Computed values

## β-Si3N4 (P63/m), -2.25% uniaxial strain along [11-20], other dimensions held
r2SCAN results
mean distance to the nearest neighbour: 1.716 Å
shortest distance from N to its first shell of neighbours: 1.712 Å
longest distance from N to its first shell of neighbours: 1.731 Å

## rhombohedral ordered Sr0.5Ca1.5Pt3Cu (R3m)
PET-OMat-S (machine-learned potential) results
shear modulus (Hill average): 47.79 GPa
Young's modulus (Hill average): 125.1 GPa
highest zone-centre vibration of the computed cell: 226.8 cm⁻¹
energy of mixing from Ca2Pt3Cu and Sr2Pt3Cu in the R-3m structure: 4.655 meV/atom
Poisson's ratio (Hill average): 0.309
longitudinal speed of sound in a polycrystal: 3.955 km/s

## orthorhombic AgCd2InSe2S2 (Fmm2)
PET-OMat-S+D3(BJ) (machine-learned potential) results
shear modulus (Hill average): 14.70 GPa
Young's modulus (Hill average): 40.40 GPa
Poisson's ratio (Hill average): 0.374
longitudinal speed of sound in a polycrystal: 3.723 km/s
transverse speed of sound in a polycrystal: 1.670 km/s
elastic Debye temperature: 188.4 K

## tetragonal Hf4ZrRh (P4/mmm)
HISS results
volume: 21 Å³/atom

## monoclinic WMo2S4Te2 (Cm)
PET-OMat-S+D3(BJ) (machine-learned potential) results
lowest optical phonon at the zone centre (negative if imaginary): 101.0 cm⁻¹

## Ga3AlSb4 (Amm2), +2.4% uniaxial strain along [001]
PBEsol results
remark: doubtful: the gap is so narrow that the bands may be crossed or inverted
calculated band gap: 0.1 eV

## hexagonal iridium monoboride (IrB) (P63/mmc)
HSE06 results
density of states within about 0.2 eV of the Fermi level: 0.114 states/eV per atom

## monoclinic Fe2Pt2Al (C2/m)
LDA (VWN) results
calculated band gap: 0.0 eV

## GaAl4N5 (R3m), at 2 GPa
PET-OMat-S (machine-learned potential) results
mean lattice thermal conductivity at 300 K: 128.6 W/(m K)
lattice thermal conductivity across the c axis at 300 K: 162.6 W/(m K)
mean lattice thermal conductivity at 300 K with a single isotope of each element: 133.2 W/(m K)

## rhombohedral Ni4Au (R-3m)
HSEsol results
remark: doubtful: the cell isn't fully relaxed
density of states within about 0.2 eV of the Fermi level: 0.449 states/eV per atom
spin polarisation near the Fermi level: -53.73 %
largest spin moment on one atom: 1.012 μB

## hexagonal YHBrI (P63mc)
MACE-MPA-0+D3(BJ) (machine-learned potential) results
lowest optical phonon at the zone centre (negative if imaginary): 16.01 cm⁻¹

## rhombohedral ordered InAs0.8Sb0.2 (R3m), uniaxial [11-20] strain of +1.5%
GFN1-xTB (tight binding) results
energy relative to the unstrained cell: 0.394 meV/atom
uniaxial stress, positive in tension: 0.415 GPa

## trigonal ordered Mg0.5Zn0.5S0.625Se0.375 (P3m1)
PBEsol results
lowest optical phonon at the zone centre (negative if imaginary): 23.65 cm⁻¹
mean electronic relative permittivity: 5.409
mean lattice thermal conductivity at 300 K: 7.306 W/(m K)
lattice thermal conductivity across the c axis at 300 K: 8.891 W/(m K)
lattice thermal conductivity along the c axis at 300 K: 4.136 W/(m K)
mean lattice thermal conductivity at 300 K with a single isotope of each element: 7.587 W/(m K)

## monoclinic ordered Al0.25Ga0.75P0.5Sb0.5 (C2), (100) plane strained biaxially by -2%
HSE06 results
calculated band gap: 1.7 eV

## cubic CuAl3 (Pm-3n)
SCAN results
calculated band gap: 0.0 eV

## tetragonal ZrGaSe (P4/nmm)
WC results
density of states within about 0.2 eV of the Fermi level: 0.513 states/eV per atom

## tetragonal ordered K0.5Na0.5LiSe (P4mm)
SevenNet-l3i5 (machine-learned potential) results
elastic constant C44: 9.93 GPa
Poisson's ratio (Hill average): 0.289
longitudinal speed of sound in a polycrystal: 3.900 km/s
transverse speed of sound in a polycrystal: 2.124 km/s
elastic Debye temperature: 248.6 K

## ScGa2AlN4 (Cmmm), +3% biaxial strain in the (010) plane
GW (G0W0@r2SCAN) results
calculated smallest direct gap: 1.452 eV

## tetragonal ordered Cd0.5Hg0.5S (P-4m2)
PET-OMat-S (machine-learned potential) results
mean lattice thermal conductivity at 300 K: 2.022 W/(m K)
lattice thermal conductivity across the c axis at 300 K: 2.289 W/(m K)
lattice thermal conductivity along the c axis at 300 K: 1.488 W/(m K)
mean lattice thermal conductivity at 300 K with a single isotope of each element: 2.044 W/(m K)

## monoclinic ordered Mg0.25Cd0.25Zn0.5Se0.5S0.5 (C2)
PBEsol results
bulk modulus: 62 GPa

## ScInGa2N4 (I-4)
vdW-DF-cx results
calculated smallest direct gap: 2.001 eV

## tetragonal K4H3F (I4/mmm), P = 6 GPa
HSE06 results
calculated smallest direct gap: 4.810 eV

## CaPdRuGe2 (I-4m2)
PET-OMat-S (machine-learned potential) results
remark: without LO-TO splitting
top optical phonon: 246 cm-1

## orthorhombic BaRh2GeP (Fmm2)
PBEsol results
density of states within about 0.4 eV of the Fermi level: 0.455 states/eV per atom